Q: What does r²SCAN with HSE06 band edges give for Y₃Si₅ deposited on Si(001), with Li segregated at the interface (remark: this method failed its lab check)?
A: The n-type Schottky barrier is 0.25 eV and the p-type Schottky barrier is 0.87 eV.

Task: estimate the r²SCAN+rVV10 result for PtSeTe on MoTeS (remark: unreliable, as it has next to no gap).
Answer: interfacial binding energy (Eb) 16.68 meV/Å², interlayer distance 3.521 Å and interface dipole barrier -0.254 eV

Q: What does r²SCAN+rVV10 with HSE06 band edges give for SnS/Cu₂WS₄ bilayer (remark: this method failed a lab check: barrier for holes)?
A: The valence band lineup (Cu₂WS₄ measured from SnS) is -1.141 eV.

Task: estimate the HSE06 result for Se-doped Y₃Si₅(0001)/Si(111) interface (Se on Si site) (1.3 × 10¹⁴ atoms per square centimeter) (remark: a lone dopant may differ; an idealized interface; the same calculation in r2SCAN failed its lab check).
Answer: total energy with the impurity replacing Si in the interior of Si minus that with it at the main interface site 1.77 eV, energy difference ΔE (substitutional site in the 3rd Si atomic plane minus main interfacial site) 1.64 eV, energy change on moving the impurity from the main interface site to the Si site in the second atomic layer of Y₃Si₅ 0.00 eV and energy difference ΔE (Si site in the bulk-like region of Y₃Si₅ minus main interfacial site) -0.95 eV

Task: estimate the r²SCAN result for GaAs on Ge(001) with Al incorporated on Ge sites at the interface (0.78 × 10¹⁴ atoms per square centimeter).
Answer: E(impurity at interface) − E(impurity in bulk Ge) -0.65 eV

Q: What does r²SCAN+rVV10 give for the SnO₂(100) (P4₂/mnm)/KNiF₃(110) (Pm3̄m) interface?
A: The interfacial work of separation is 1.71 J/m^2, the minimum distance across the interface d_min is 2.00 Å and the potential step due to the interface dipole is 1.09 eV.

Task: estimate the r²SCAN+rVV10 with HSE06 band edges result for I-42d AgGaS2(110) on I-42d CdSiAs2(110) (remark: this method missed its lab check).
Answer: valence band lineup (AgGaS₂ measured from CdSiAs₂) -0.90 eV and conduction band lineup (AgGaS₂ measured from CdSiAs₂) -0.08 eV

Task: estimate the r²SCAN+rVV10 with HSE06 band edges result for the HfN(100) (Fm3̄m)/CuAlS₂(101) (I4̄2d) interface (remark: this method failed a lab check: a barrier's change between two metals on one substrate).
Answer: n-type Schottky barrier 1.99 eV and p-type Schottky barrier 1.15 eV